{"formula": "FeGa3 intermetallic", "sg": "P42/mnm, No. 136", "xc": "hybrid DFT (HSE06)", "calculated band gap [eV]": 0.95}
{"formula": "Sc3Cu2Zn", "sg": "P4/mmm", "case": "-0.5% uniaxial strain along [110]", "xc": "DFT (r2SCAN)", "volume [Å³/atom]": 17.4}